{"compound": "SnS2", "system": "sheet, -1.6% uniaxial strain along a shortest lattice vector", "method": "PBEsol", "E_vac − E_VBM [eV]": 6.6}
{"compound": "Nb3CoPd2Ge3", "space_group": "#38", "method": "SevenNet-0 (machine-learned potential)", "mean atomic volume [Å^3/atom]": 16}
{"compound": "Cu2SnGeO6", "space_group": "R3", "method": "PBE+U+D3", "net magnetic moment μ [Bohr magnetons per atom]": 0.2}
{"compound": "rhombohedral elemental antimony", "measured": "C44 39.3 GPa (single crystal, 295 K)", "method": "PBEsol", "second-order elastic constant C44 [GPa]": 41.74}
{"compound": "In3AsSb2", "space_group": "#119", "system": "(001) in-plane biaxial strain of +1.5%", "method": "PET-MAD-S 1.6 (machine-learned potential)", "total energy per atom referenced to zero strain [meV atom⁻¹]": 2.799, "average in-plane stress (σxx + σyy)/2 (tensile > 0) [GPa]": 0.911}
{"compound": "KBiTi2O6", "space_group": "#25", "measured": "K0.5Bi0.5TiO3 (alloy, tetragonal, P4mm): density 5.77 g/cm³ (ceramic, 298 K, X-ray density, powder XRD Rietveld)", "method": "PBE", "D_calc [g/cc]": 5.230, "mean NN distance [Å]": 1.999, "a [Å]": 3.771, "unit cell dimension b [Å]": 7.691, "lattice parameter c [Å]": 4.815, "average of the 6 shortest interatomic distances from the Ti site [Å]": 2.131}
{"compound": "Zr2CSn MAX phase", "space_group": "P63/mmc", "system": "+0.75% biaxial strain in the (0001) plane", "method": "r2SCAN", "density of states within about 0.2 eV of the Fermi energy [states/eV per atom]": 0.367, "total energy per atom referenced to zero strain [meV atom⁻¹]": 1.517, "average in-plane stress (σxx + σyy)/2 (tensile > 0) [GPa]": 1.922}
{"compound": "Al4N3P", "space_group": "#215", "method": "optB88-vdW", "bulk modulus [GPa]": 152}